Calculations on La$_6$Al$_2$O (#225) with DFT (r2SCAN) yield a compression modulus of 42 GPa.
Calculations on luzonite Ga3AlAs4 (P-43m) with DFT (r2SCAN) yield a compression modulus of 73 GPa.
Calculations on γ1-Cu$_9$Al$_4$ with DFT (r2SCAN) yield a compression modulus of 148 GPa.
With DFT (r2SCAN), we obtain for Pt$_9$Ga$_2$Sb (#123) a compression modulus of 229 GPa.
With DFT (r2SCAN), we obtain for CaBi2PdO6 (R3) a compression modulus of 98 GPa.
With DFT (r2SCAN), we obtain for SrSc$_2$Mg$_9$ (#166) a compression modulus of 39 GPa.
Calculations on Sr$_3$AuSn$_3$ (#12) with DFT (r2SCAN) yield a compression modulus of 41 GPa.
With DFT (r2SCAN), we obtain for Ru$_2$TiAl (#123) a compression modulus of 226 GPa.
With DFT (r2SCAN), we obtain for Co24Pt5 (I-43m) a compression modulus of 223 GPa.
With DFT (r2SCAN), we obtain for Ca$_2$YZn$_9$ (#166) a compression modulus of 70 GPa.
With r2SCAN+U, we obtain for BaMn$_4$O$_8$ (#87) a compression modulus of 167 GPa.
Calculations on Zr2Zn3In3 (Pmmm) with DFT (r2SCAN) yield a compression modulus of 99 GPa.
With DFT (r2SCAN), we obtain for A15 Mo3Pt (Pm-3n) a compression modulus of 283 GPa.
With DFT (r2SCAN), we obtain for SrMgAu$_4$Zn$_2$ (#166) a compression modulus of 71 GPa.
With DFT (r2SCAN), we obtain for NaErP$_2$S$_6$ (#2) a compression modulus of 30 GPa.
With DFT (r2SCAN), we obtain for SrAu3Ge (P4/nmm) a compression modulus of 80 GPa.